At the rev-vdW-DF2 level, the reaction Hf(N(CH3)2)Cp(NH)* + H* → HfCp(NH)* + HN(CH3)2* on Hf/N-terminated HfN(100) shows a dTS(Hf-N), breaking bond of 3.43 Å, a N-H separation at the saddle point for the nascent bond of 1.39 Å, an imaginary frequency of the transition state (magnitude, rigid slab) of 1090 cm-1, a q_ads(TS), net Bader charge of -0.88 e and a ΔE_ZPE‡ for the forward reaction of -0.08 eV.